Computed values

| Formula | Space group | Case | Theory | Lattice strain Δd/d_0 of the (0001) planes [%] |
|---|---|---|---|---|
| Ta₃Mo₃C₄ | P3m1 | under biaxial strain of +0.8% in the (0001) plane | PBE | -0.591 |
| Ga₆TeS₂Se₃ | P321 | under biaxial strain of -2.4% in the (0001) plane | PBE+D3(BJ) | 1.498 |
| In6PAs5 | P3m1 | -1.2% biaxial strain in the (0001) plane | r2SCAN | 0.711 |
| Bi₈Te₉ | R-3m | under biaxial strain of +1.5% in the (0001) plane | PBE+D3(BJ) | -1.683 |
| Se | P3121 | +1% biaxial strain in the (0001) plane | PBE+D3(BJ) | -0.511 |
| Ga5AlN6 | P31m | -0.75% biaxial strain in the (0001) plane | PBE | 0.344 |
| PbSnSSe | R3m | -1% biaxial strain in the (0001) plane | PBEsol | 1.085 |
| ordered Ge₀.₂Si₀.₈C | P3m1 | under biaxial strain of +0.5% in the (0001) plane | PBEsol | -0.108 |
| SiC | P-6m2 | under biaxial strain of +3.6% in the (0001) plane | rev-vdW-DF2 | -0.971 |
| W4Se5Te3 | P3m1 | -2.4% biaxial strain in the (0001) plane | PBE+D3(BJ) | 1.004 |
| Ag₃Ni₂In | P-6m2 | under biaxial strain of +1% in the (0001) plane | r2SCAN | -0.857 |
| ψ-Au₃In₂ | - | under biaxial strain of -2.4% in the (0001) plane | PBE | 3.013 |